{"compound": "bare MgO(100)", "system": "surface Mg atom (bonded to 5 O, and to N of the adsorbate; 0.2 Å above the adsorbate-free surface's top heavy atom; one of 3 alike) beside intact adsorbed Zr(NMe2)4, coverage 0.71 per nm²", "method": "r2SCAN ΔSCF on r2SCAN+rVV10 geometries", "remark": "its lab check passed, but had no case like this", "core-level Mg 2p3/2 binding-energy shift (relative to the substrate's own line) [eV]": 0.36, "initial-state part of the Mg 2p3/2 shift (relative to the substrate's own line) [eV]": 0.33, "final-state (screening) part of the Mg 2p3/2 shift (relative to the substrate's own line) [eV]": 0.03}